When SnGe5Se6 (space group Pm, #6) (+1% biaxial strain in the (001) plane, other dimensions held) is calculated with DFT-PBEsol, the strain energy E_s is 1.914 meV atom⁻¹ and the mean biaxial stress (tension positive) is 1.298 GPa. We ran DFT (LDA) on hafnium zirconate (HfZrO4) (space group Pmmn, #59) (-0.5% uniaxial strain along [100]) and found that its strain energy E_s is 0.253 meV atom⁻¹ and its σ_uniaxial (tensile > 0) is -1.348 GPa. We ran PET-MAD-S 1.6+D3(BJ) (machine-learned potential) on TiHfZr2O8 (space group Immm, #71) (-0.8% biaxial strain in the (001) plane) and found that its strain energy E_s is 2.988 meV atom⁻¹ and its mean biaxial stress (tension positive) is -5.026 GPa. When LiNaCs4Sb2Cl12 (space group I4/mmm, #139) (-3% uniaxial strain along [001]) is calculated with DFT-PBEsol, the strain energy E_s is 4.962 meV atom⁻¹ and the σ_uniaxial (tensile > 0) is -1.840 GPa. We ran PET-OMAD-S (machine-learned potential) on zincblende zinc(II) sulfide (+2% biaxial strain in the (001) plane, other dimensions held) and found that its strain energy E_s is 7.569 meV atom⁻¹ and its mean biaxial stress (tension positive) is 3.027 GPa. When SnInAg6 (space group P4/mmm, #123) (-4.5% biaxial strain in the (001) plane, other dimensions held) is calculated with DFT-PBEsol (remark: doubtful), the strain energy E_s is 56.17 meV atom⁻¹. When AlB3N4 (space group Pm, #6) (+1.8% shear strain between [100] and [010]) is calculated with DFT-PBEsol, the strain energy E_s is 1.590 meV atom⁻¹ and the shear stress τ is 3.750 GPa. When NbBr4 (space group C2/m) (+4.5% biaxial strain in the (100) plane, other dimensions held) is calculated with r2SCAN+D3(BJ), the strain energy E_s is 16.83 meV atom⁻¹ and the mean biaxial stress (tension positive) is 1.941 GPa. We ran SevenNet-l3i5 (machine-learned potential) on CuO (space group P42/mmc) (-1.2% biaxial strain in the (001) plane) and found that its strain energy E_s is 1.785 meV atom⁻¹ and its mean biaxial stress (tension positive) is -2.154 GPa. When rubidium graphite (RbC8) (space group P6/mmm, #191) (+1% biaxial strain in the (0001) plane) is calculated with DFT-PBEsol (remark: doubtful), the strain energy E_s is 4.829 meV atom⁻¹. We ran DFT-PBE on HgLi2GeO4 (space group C2221, #20) (+1.5% uniaxial strain along [010]) and found that its strain energy E_s is 0.728 meV atom⁻¹ and its σ_uniaxial (tensile > 0) is 1.188 GPa. When R8 elemental silicon (space group R-3, #148) (-1% biaxial strain in the (0001) plane) is calculated with SevenNet-0 (machine-learned potential), the strain energy E_s is 0.607 meV atom⁻¹ and the mean biaxial stress (tension positive) is -0.550 GPa.